Within r2SCAN-D4//ωB97X-D3(BJ), the gas-phase dissociation MoMeCl3 → MoMeCl2 + Cl (remark: not checked against measurements) is found to have a dissociation energy at 0 K of 3.96 eV.
W on Ru's site at the basal ⟨a⟩ edge dislocation in Ru [P63/mmc] (Burgers vector 1/3⟨11-20⟩, line along ⟨1-100⟩, glide plane (0001), one defect per 9.3 Å of line) was studied in PBEsol (remark: the same calculation in r2SCAN missed its lab check in other metals), where its segregation energy to the dislocation, sign chosen so that positive means attraction equals 0.42 eV.
Within HSE06 + Boltzmann transport with a constant mean free path, L12 CuAu$_3$ (r2SCAN structure) (remark: not checked against measurements) is found to have an orbital MR (B ⊥ I, Bλ = 100 T nm, three-axis average) of 2.9 %, an orbital MR (B ⊥ I, Bλ = 1000 T nm, three-axis average) of 55 %, an orbital magnetoresistance with field parallel to current (average of three axes, B times mean free path = 100 T nm) of 0.59 % and an orbital magnetoresistance with field parallel to current (average of three axes, B times mean free path = 1000 T nm) of 12 %.
Within r²SCAN, an O atom (bonded to 1 In, 1 Ga and 2 Zn; 2.70 Å from the defect) at interstitial H (charge -1; as a hydroxyl; nearest metals Zn at 2.1 Å, Zn at 2.3 Å, Ga at 2.3 Å, In at 2.7 Å and In at 3.0 Å) in amorphous indium gallium zinc oxide with an atomic ratio of In:Ga:Zn = 2:1:1 (remark: not checked against measurements; a learned potential made the glass; it may ionize in a larger cell; metals trap two of the electrons, and in HSE06 such forms are almost never as stable as charge +1; without the cell's charged background, about 0.2 eV higher per unit of positive charge; with the core hole its sign may differ) is found to have an initial-state O 1s core-level binding energy shift relative to the O average in the defect-free film of -0.45 eV and an O 1s binding energy shift without final-state effects, relative to the same atom in the absence of the defect of -0.34 eV.
Cu on Ga's site in β-Ga2O3 [C2/m] (on the Ga site with 6 O neighbours at a mean 2.00 Å, net spin 3 μB at charge +1 and 2 μB at charge 0) was studied in HISS + one-dimensional multiphonon theory with HSE06 coupling (remark: the host also self-traps holes; near or past the s-wave limit, so it only shows fast capture; such values missed their lab check badly, and real capture can be far faster), where its direct nonradiative multiphonon hole capture cross section at T = 300 K, initial charge state 0 equals 1.1e-14 cm².
Within RPBE + a Boltzmann size-effect model, Rh$_2$P [Fm$\bar{3}$m, cubic] (averaged over orientations, single crystal with fully diffuse surfaces) (remark: not checked against measurements; its bulk resistivity comes from a calculation that missed its lab check) is found to have a resistivity at 295 K for a film thickness of 5 nm of 12.8 micro-ohm cm, a resistivity at 295 K for a film thickness of 10 nm of 8.89 micro-ohm cm, a resistivity at 295 K for a film thickness of 20 nm of 6.69 micro-ohm cm and a resistivity at 295 K for a film thickness of 50 nm of 5.27 micro-ohm cm.
Within B3LYP-D4/C-PCM with no outer waters, [TeF$_6$(OH)]- in aqueous media (pentagonal bipyramidal, singlet) is found to have a highest normal-mode frequency (harmonic) of 3678 cm^-1.
Within transition-state theory on rev-vdW-DF2//r2SCAN+rVV10, the reaction MoO2Cl2 → MoOCl2* + O* on bare Co(0001) surface (0.84 nm² cell, gas at 10 Pa) (remark: this method missed its lab check on sticking probabilities; the product can fall back, so it assumes a further step that takes 1 s; the product is barely a minimum; with estimated vibrations) is found to have a base-10 logarithm of the per-site net rate in s⁻¹ at 150 °C, assuming no competing reactions of -7.5, a base-10 logarithm of the per-site net rate in s⁻¹ at 250 °C, assuming no competing reactions of -6.0, a base-10 logarithm of the per-site net rate in s⁻¹ at 350 °C, assuming no competing reactions of -5.0 and a base-10 logarithm of the per-site net rate in s⁻¹ at 450 °C, assuming no competing reactions of -4.3.
Interstitial H at the coherent twin boundary on (111) in GaAs [F-43m] (a rotation twin, charge +1, relative to its lowest site in the bulk on the polar fault's lower-energy side) was studied in r2SCAN (VASP) (remark: not checked against measurements; uncertain by about 0.005 eV from the potential step across the fault), where its relative energy of the site coordinated by 1 As, 0.1 Å from the fault centre towards the cation-terminated face equals -0.055 eV, its relative energy of the site coordinated by 1 As, 0.5 Å from the fault centre towards the cation-terminated face equals 0.386 eV, its site energy at 1.7 Å from the fault center toward the anion face, next to 1 As equals -0.013 eV, its relative energy of the site coordinated by 1 As, 2.1 Å from the fault centre towards the cation-terminated face equals 0.365 eV, its site energy at 3.2 Å from the fault center toward the anion face, next to 1 As equals 0.014 eV and its relative energy of the site coordinated by 1 As, 3.4 Å from the fault centre towards the cation-terminated face equals -0.004 eV.
Within r2SCAN-D4/SMD//B3LYP-D4, the rupture of the Ti–O linkage of Ti(OH)$_3$–OSi(OH)$_3$ (a molecular model of titanium silicate) on reaction with HCl in water (3 further explicit waters, etchant at 1 mol/L, its parts already together, a path on which the metal first binds the new group) (remark: this method missed its lab check; includes the metal's uptake of water; the metal may hold too few waters; forms with a further bridge, which can be much lower, were left out) is found to have a ΔG of the reactant complex vs. separated reactants (25 °C) of -18.0 kJ/mol, a G(TS1) − G(separated reactants) for Ti–Cl formation at 25 °C of -11.7 kJ/mol, a relative Gibbs energy of intermediate 1 (bond intact, new group other than H2O on the metal center, 25 °C, separated reactants = 0) of -18.2 kJ/mol, a relative Gibbs energy of TS2 (hydrogen transfer, 25 °C, separated reactants as zero) of 5.8 kJ/mol, a Gibbs energy of the 2nd intermediate with respect to the infinitely separated reactants at 25 °C (bond retained, new group other than water coordinated to the metal) of 5.7 kJ/mol and a Gibbs free energy of TS3 (Ti-O bond cleavage) relative to the separated reactants at 25 °C of 15.9 kJ/mol.
Within LAK ΔSCF on r2SCAN geometries, an In atom (neighbours O at 2.07, 2.08, 2.10 and 2.13 Å; nearest metal Ga at 3.12 Å; 2.49 Å from the defect) at interstitial H (charge +1; as a hydroxyl; nearest metals Zn at 2.4 Å, In at 2.5 Å, Zn at 2.5 Å, In at 2.6 Å and In at 2.6 Å) in amorphous indium gallium zinc oxide with an atomic ratio of In:Ga:Zn = 4:2:3 (remark: not checked against measurements; a learned potential made the glass; without the cell's charged background, about 0.2 eV higher per unit of positive charge) is found to have an In 3d core-level binding energy shift relative to the In average in the defect-free film of 0.37 eV.
Within r²SCAN, a Si dangling bond (backed by three O) with added F near the interface of nitrided SiO2 on Si(001) (5.9 Å into the amorphous SiO2 from interface 1) (remark: one site in one model; shallow levels aren't counted; a lower structure may be missing) is found to have a stable defect charge state q from VBM to CBM of Si of 0.00 e.